First-principles data

LaAu2GeSi in I4mm
functional: r2SCAN meta-GGA
bulk modulus: 107 GPa

Ti3V2Zn4B10 in R3m
functional: DFT (PBE)
bulk modulus: 168 GPa

CoMnO4H in P2/m
functional: DFT (PBE)
bulk modulus: 216 GPa

CaPtO2(OH)2 in Fdd2, spin polarization neglected
functional: r²SCAN+rVV10
bulk modulus: 146 GPa

CsTaOF4 in P4/m
functional: r²SCAN+rVV10
bulk modulus: 34 GPa

SmPt2In in P6_3/mmc
functional: DFT (PBE)
bulk modulus: 117 GPa

Zr3Cd in I4/mmm
functional: r2SCAN meta-GGA
bulk modulus: 95 GPa

ScS in P63/mmc
functional: DFT (PBE)
bulk modulus: 100 GPa

V3Cr2B12 in R-3m
functional: r2SCAN meta-GGA
bulk modulus: 260 GPa

Y2Co2ZnSi3 in Amm2
functional: r2SCAN meta-GGA
bulk modulus: 128 GPa

B19 WIr in Pmma
functional: DFT (PBE)
bulk modulus: 335 GPa

ScNi2Al5 in I4/mmm
functional: r2SCAN meta-GGA
bulk modulus: 116 GPa

Sc2Be3Ga in R-3m
functional: r2SCAN meta-GGA
bulk modulus: 97 GPa

Li2Ni3CuSi2 in P-4m2
functional: r2SCAN meta-GGA
bulk modulus: 152 GPa

Ag2HgP2 in Cmcm
functional: r²SCAN+rVV10
bulk modulus: 67 GPa

V3B4 in Immm
functional: DFT (PBE)
bulk modulus: 279 GPa